{"formula": "NiPtF₆", "sg": "R3̄", "xc": "HSEsol", "remark": "doubtful: the cell and its end members may not have kept one structure", "energy of mixing ΔE_mix (reference states: PtF₃ and NiF₃, both in space group R3̄c) [meV atom⁻¹]": -367.7}
{"formula": "Sn₆As₅P", "sg": "Cm", "xc": "rev-vdW-DF2", "remark": "doubtful: it includes the strain energy of another functional's geometry", "heat of formation [eV atom⁻¹]": 0.0}
{"formula": "La₂CoNi₅Cu₄", "sg": "Cmmm", "xc": "r2SCAN", "mean interatomic distance between cobalt and its 8 nearest neighbouring atoms [Å]": 2.496}
{"formula": "HgIn2SnI4", "sg": "C2/m", "xc": "PBEsol", "transverse wave speed cT in a polycrystalline solid [km s⁻¹]": 1.079, "θD from elastic constants [K]": 110.0}
{"formula": "CaZnSi₂N₄", "sg": "I4̄", "xc": "r2SCAN+D4", "remark": "doubtful", "harmonic average of the effective mass of holes over crystal directions [m_e]": 2.997}
{"formula": "MgAu2Sn", "sg": "Pm", "xc": "HSE06", "remark": "doubtful: it includes the strain energy of another functional's geometry", "heat of formation [eV atom⁻¹]": -0.3}
{"formula": "ordered MgGe₀.₅Si₀.₅N₂", "sg": "I4̄", "xc": "r2SCAN", "lattice parameter along the a axis [Å]": 4.637, "c-axis lattice parameter [Å]": 8.276, "theoretical density [g/cm³]": 3.832, "average nearest-neighbor distance ⟨dNN⟩ [Å]": 1.851}
{"formula": "Pb₂MgS₂Se", "sg": "I4/mmm", "xc": "PBEsol", "atomic volume [A^3/atom]": 24}